formula  system  theory  remark  result
non-crystalline HfO2 carrying 6.7 OH per nm² of surface  Cl atom (bonded to Ta, and to Hf of the surface) of intact adsorbed TaCl5, adsorbed at a surface density of 0.84 × 10¹⁴ per cm²  HSE06 ΔSCF on r2SCAN+rVV10 geometries  not checked against measurements; one small patch, and a learned potential made the glass; a bond of the surface opens  ΔBE(Cl 2p3/2) vs. Cl bonded to Ta at 2.27 Å in TaCl5(g) -2.90 eV
α-cristobalite SiO2(101) with 4.9 single silanols per nm²  Cl atom (bonded to V; accepting an H bond from O; one of 3 alike) of intact adsorbed VOCl3, coverage 0.61 per nm²  r2SCAN ΔSCF on r2SCAN+rVV10 geometries  not checked against measurements  Cl 2p3/2 XPS chemical shift referenced to the Cl atom bonded to V in the free VOCl3 molecule -1.28 eV; Cl 2p3/2 XPS shift due to initial-state effects, relative to V-bound Cl in VOCl3 vapor -0.54 eV; final-state contribution to the Cl 2p3/2 core-level shift relative to Cl bonded to V in gas-phase VOCl3 -0.74 eV
adsorbate-free Ru(0001)  Cl atom (in Cl4W; bonded to W, and to Ru of the surface; one of 3 alike) of the adsorbed product of the step WCl5 → WCl4* + Cl*, adsorbed at a surface density of 0.99 × 10¹⁴ per cm²  RPBE ΔSCF on r2SCAN+rVV10 geometries  not checked against measurements; the product may have lower forms  Cl 2p3/2 BE shift (after adding the work function of the surface without adsorbates, reference: Cl attached to H in HCl vapor) -3.61 eV